Simulation summary

Formula & Space group & Functional & Modulus of rigidity (G) [GPa] & Young modulus [GPa] \\
\hline
tetragonal Ba$_3$CaH$_2$S$_3$ & P4/mmm, No. 123 & r2SCAN meta-GGA & 27 & 67 \\